Simulation summary

formula, symmetry, case, method, remark, result
tetragonal CuW, "P4/mmm, #123", -, DFT-PBE, -, energy of formation 0.36 eV per atom
V2Zn9Al3, P-3m1, -, DFT-PBE, -, volume 16.1 Å³ per atom
Au2Pt, P63/mmc, -, DFT-PBEsol, -, energy of formation 0.15 eV per atom
rhombohedral Si7Sn, "R3m, #160", -, DFT (LDA), -, volume 21.5 Å³ per atom
cubic AlMn2Nb, "Fm-3m, #225", -, AM05, -, energy of formation -0.27 eV per atom
rhombohedral AlO4ScZn, "R3m, #160", "-3.6% (0001) biaxial strain, out-of-plane dimension fixed", DFT-PBEsol, doubtful, hole mass (harmonic mean over directions) 1.817 m_e; energy relative to the unstrained cell 40.43 meV/atom
rock-salt germanium carbide, "Fm-3m, #225", -, DFT (LDA), -, density of states within about 0.2 eV of the Fermi level 0.414 states/eV per atom; mean Fermi velocity 6.872 10⁵ m/s; energy relative to the P63/mmc structure 221.0 meV/atom
orthorhombic MoNb2Ru3Si3, "Amm2, #38", -, PET-OMAD-S (machine-learned potential), -, shear modulus (Hill average) 108.0 GPa; Young's modulus (Hill average) 281.3 GPa; Poisson's ratio (Hill average) 0.302; longitudinal speed of sound in a polycrystal 6.622 km/s; transverse speed of sound in a polycrystal 3.527 km/s; elastic Debye temperature 484.2 K
trigonal HfN3Ti2, "P-3m1, #164", under biaxial strain of +0.8% in the (11-20) plane, DFT-PBEsol, -, strain normal to the (11-20) plane -0.494 %
trigonal Ge2Sc2Te5, "P-3m1, #164", under biaxial strain of +0.5% in the (11-20) plane, r2SCAN+rVV10, -, "energy relative to the unstrained cell 0.276 meV/atom; mean in-plane stress, positive in tension 0.372 GPa"
tetragonal Al2BaO6Zr, "P4/mmm, #123", -, DFT-r2SCAN, -, mean electron mass 0.65 electron masses
BaCdF4, R-3m, -, DFT-PBEsol, -, elastic constant C33 120.7 GPa; elastic constant C44 30.17 GPa; Poisson's ratio (Hill average) 0.413; longitudinal speed of sound in a polycrystal 4.222 km/s; transverse speed of sound in a polycrystal 1.627 km/s; elastic Debye temperature 216.9 K